First-principles data

monoclinic Zr4CN3 (Pm), on the lattice of Nb4CN3
functional: r2SCAN
density of states within about 0.2 eV of the Fermi level: 0.301 states/eV per atom

tetragonal ScAl4Sb4P (I-4)
functional: LDA
calculated band gap: 1.3 eV

cubic SrThF6 (Fm-3m)
functional: r2SCAN
lowest optical phonon at the zone centre (negative if imaginary): 25.73 cm⁻¹
mean electronic relative permittivity: 1.796
long-wavelength refractive index (mean over directions): 1.340
birefringence (extraordinary less ordinary index): 0.000

hexagonal ScLiO2 (P63/mmc)
functional: optB88-vdW
remark: without LO-TO splitting
highest zone-center phonon: 936 cm-1

tetragonal CsNaS (P42/mmc)
functional: HSE06
calculated band gap: 2.0 eV

tetragonal Ca2SrZr2O7 (I4/mmm)
functional: BEEF-vdW
hole mass (harmonic mean over directions): 1.449 m_e

orthorhombic CsRbSrCaAs2 (Pmm2)
functional: HSE06
remark: doubtful: it includes the strain energy of another functional's geometry
energy of mixing from Rb2SrCaAs2 and Cs2SrCaAs2 in the P-4m2 structure: 2.741 meV/atom

PdNi3Si2 (P4mm)
functional: MACE-MPA-0 (machine-learned potential)
elastic constant C44: 50.70 GPa
Poisson's ratio (Hill average): 0.381
longitudinal speed of sound in a polycrystal: 5.589 km/s
transverse speed of sound in a polycrystal: 2.449 km/s
elastic Debye temperature: 358.1 K

trigonal SrNiSeO6 (P312), at 6 GPa
functional: r2SCAN
calculated smallest direct gap: 1.721 eV

orthorhombic Ru3Cu (Pmmm)
functional: r2SCAN+SOC
density of states within about 0.2 eV of the Fermi level: 1.037 states/eV per atom
mean Fermi velocity: 3.678 10⁵ m/s

Re2FeSn3 (Cmmm)
functional: HSE12s
calculated band gap: 0.0 eV

monoclinic Sr2ZrTiO6 (C2/m)
functional: HSE06
calculated smallest direct gap: 4.225 eV